With r²SCAN, we obtain for hexagonal Sm3Lu3MoTe2 [P-62m, no. 189] (remark: 4f moments left out) a magnetization M of 0.0 Bohr magnetons per atom.